Calculated properties

r²SCAN predicts that a (11-21)-oriented surface of Li2Pd intermetallic [P6/mmm] has a work function of 3.0 eV.
r²SCAN predicts that a (10-12)-oriented surface of ZrCuGa intermetallic [P6_3/mmc] has a work function of 3.9 eV.